Computed values

| compound | symmetry | theory | heat of formation [eV atom⁻¹] |
|---|---|---|---|
| TiNb2C | P63/mmc | DFT (PBEsol) | -0.31 |
| CaCd2P2 | P-3m1 | PET-MAD-S 1.6 (machine-learned potential) | -0.73 |
| MoSi2C3 | P3m1 | r2SCAN meta-GGA | 0.04 |
| MoTiC2 | R-3m | DFT (PBEsol) | -0.53 |